Calculated properties

PBE0@PBE predicts that antifluorite Na2Te has a computed band-gap energy of 3.70 eV.
DFT (PBE) predicts that the (010) surface of ZrGeO4 (Cmmm) (10.0 Å film) has an ionization energy of 6.81 eV.
DFT (PBE) predicts that CsCrAs2Te7 (No. 5) (remark: doubtful: the gap is so narrow that the bands may be inverted) has a directionally averaged hole effective mass (harmonic mean) of 2.027 mₑ.
DFT-LDA predicts that CaAl2PbSi(11-20) surface (No. 156) (slab thickness = 8.7 Å) has an ionization energy of 3.91 eV.
DFT (PBE) gives a sheet of SnSiTe (No. 129) (layer number N = 1) a DOS near EF (about ±0.2 eV) of 0.447 states/eV per atom.
DFT (PBEsol) predicts that a neutral Mo vacancy (site 1 of 3) in NbMo3As4 (Pm) (under -1% of biaxial strain in the (001) plane (on the ordered crystal's own axes), 32-atom cell) has a mean outward displacement of first-shell atoms from the defect site of -0.092 Å and a max. displacement of host atoms of 0.173 Å.
optB86b-vdW gives the (11-20) surface of TiCrC2 (R-3m) (5.9 Å film) (remark: doubtful: it includes the strain energy of another functional's geometry) a surface energy of 3.19 J m⁻².
DFT (PBEsol) predicts that ScYO3(100) surface (No. 12) (slab thickness = 5.8 Å) has a nearest-neighbor distance averaged over all atoms of 2.109 Å, an extent of the slab's atomic coordinates along the surface normal of 4.333 Å and a closest atom–atom distance of 2.055 Å.
DFT (PBEsol) gives Si on the Ga site (Si_Ga) (site 3 of 3) in In2Ga3AlAs6 (No. 156) (Si doping level: 11.1%) a unit-cell parameter a of 4.114 Å, a unit cell dimension c of 20.12 Å, an average nearest-neighbor distance at the 4-coordinate dopant site of 2.426 Å and a per-atom volume change ΔV/V0 of 0.093 %.
DFT (PBE) gives the (111) surface of Al3Co (Pm-3m) (6.5 Å film) a computed band-gap energy of 0.00 eV.
r2SCAN meta-GGA predicts that a neutral missing Hf atom (V_Hf) in HfTa2C3 (No. 164) (24-atom supercell, elemental reference states) has a defect formation energy of 6.10 eV.
DFT (PBE) predicts that Nb on the Zr site (Nb_Zr) (4-fold site) in Zr3GeO8 (No. 121) (1 in every 6 substituted) (remark: doubtful) has a highest spin moment of any atom of 0.680 μB.